DFT-PBEsol run on Ni4PdTi (F-43m), uniaxially strained by -2.4% along [001] finished: DOS within ~0.2 eV of E_F = 1.053 states/eV per atom, strain energy = 5.518 meV atom⁻¹, applied uniaxial stress (σ > 0 for tension) = -6.199 GPa